First-principles data

| Crystal | Symmetry | Case | Method | Result |
|---|---|---|---|---|
| monoclinic InAl3AsBi3 | Cm, no. 8 | biaxially strained by -2.4% in the (001) plane | MACE-MPA-0 (machine-learned potential) | energy relative to the unstrained cell 6.355 meV/atom; mean in-plane stress, positive in tension -1.341 GPa |
| Cd3SSe2 | Cm | -1% uniaxial strain along [001] | MACE-MPA-0 (machine-learned potential) | energy relative to the unstrained cell 0.521 meV/atom; uniaxial stress, positive in tension -0.575 GPa |
| Na2SrGeS4 | I-42m | +3% uniaxial strain along [001] | MACE-MPA-0 (machine-learned potential) | energy relative to the unstrained cell 3.069 meV/atom; uniaxial stress, positive in tension 1.284 GPa |
| TiO2-II | Pbcn | -1.2% biaxial strain in the (010) plane | DFT (PBEsol) | energy relative to the unstrained cell 3.547 meV/atom; mean in-plane stress, positive in tension -4.359 GPa |
| AlInGa2Zn2O8 | Pm | -1.5% uniaxial strain along [100], other dimensions held | DFT (PBEsol) | energy relative to the unstrained cell 2.477 meV/atom; uniaxial stress, positive in tension -4.420 GPa |
| tetragonal Sc2TaVO8 | I-4, no. 82 | (001) biaxial strain, ε_∥ = +3%, ε_⊥ = 0 | DFT (PBEsol) | energy relative to the unstrained cell 25.00 meV/atom; mean in-plane stress, positive in tension 11.53 GPa |
| orthorhombic Mn2FeCo | Immm, no. 71 | (001) biaxial strain, ε_∥ = +2.4%, ε_⊥ = 0 | MEAM (force field) | energy relative to the unstrained cell 16.01 meV/atom; mean in-plane stress, positive in tension 8.475 GPa |
| cubic In3GaP4 | P-43m, no. 215 | -1% strain applied along the [110] axis | DFT (PBE) | energy relative to the unstrained cell 0.759 meV/atom; uniaxial stress, positive in tension -0.945 GPa |